First-principles data

Task: estimate the evGW0@r²SCAN result for SnSi3 (Pmmn) (-2.25% biaxial strain in the (010) plane, other dimensions held).
Answer: calculated smallest direct gap 0.764 eV

Task: estimate the hybrid DFT (HSE06) result for SrMgCu2Zn2 (No. 164) (using the SrMgAu2Zn2 cell parameters).
Answer: DOS within ~0.2 eV of EF 0.410 states/eV per atom